DFT results

DFT-PBEsol predicts that the band of the Ge-H stretch of GeH bonded to B, Ge and two Si (one mode per cell) at the reacting site after the step BH3(g) + H* → BH2* + H2(g) (at a surface Ge atom next to Ge) on Si(001)-(2×1):H surface (simulation cell of 2.4 nm²) (remark: the product may have lower forms) has a harmonic wavenumber of 1958 cm-1.